{"formula": "first transition state in the aqueous cleavage of the Si-Si bond of Si(OH)F-Si on an edge of a ten-atom cage cut from silicon and capped with H, as on a (100) face (a cluster model of silicon) by HF2⁻ with NH4⁺", "case": "3 further explicit waters, etchant at 1 mol/L, its parts already together, associative path; at this point: Si-F forms and 2 H transfers", "xc": "ωB97M-V/SMD//B3LYP-D4", "Si-Si Wiberg bond order (bond to the leaving group)": 0.91, "IAO atomic charge at the Si centre [e]": 1.16, "q_IAO(leaving Si) [e]": -0.01, "Wiberg bond index of the forming Si–F bond": 0.16}
{"formula": "second transition state in the aqueous oxidation of the Si-Si bond of SiH(OSiH3)2-SiH3 (a cluster model of silicon's native oxide) by H2O2 with F⁻", "case": "3 further explicit waters, etchant at 1 mol/L, its parts already together, multistep oxidation; at this point: Si-O forms, Si-Si breaks and O-O breaks", "xc": "ωB97M-V/SMD//B3LYP-D4", "Si-Si Wiberg bond order (bond to the leaving group)": 0.66, "IAO atomic charge at the Si centre [e]": 1.34, "q_IAO(leaving Si) [e]": 0.32}
{"formula": "second transition state in the aqueous cleavage of the Si-Si bond of Si(SiH3)3-SiH3 (a cluster model of silicon) by acid hydrolysis with H3O⁺", "case": "3 further explicit waters, etchant at 1 mol/L, dissociative path; at this point: Si-O forms and H transfer", "xc": "ωB97M-V/SMD//B3LYP-D4", "Si-Si Wiberg bond order (bond to the leaving group)": 0.14, "IAO atomic charge at the Si centre [e]": 0.27, "q_IAO(leaving Si) [e]": 0.78, "Wiberg bond index of the forming Si–O bond": 0.15}
{"formula": "second intermediate in the aqueous cleavage of the Si-Si bond of SiF3-Si(SiH3)(GeH3)2 (a cluster model of SiGe) by F⁻", "case": "3 further explicit waters, etchant at 1 mol/L, associative path; at this point: adduct", "xc": "ωB97M-V/SMD//B3LYP-D4", "Si-Si Wiberg bond order (bond to the leaving group)": 0.74, "IAO atomic charge at the Si centre [e]": 1.75, "q_IAO(leaving Si) [e]": -0.20, "bond order (Wiberg) of the new Si–O linkage": 0.34}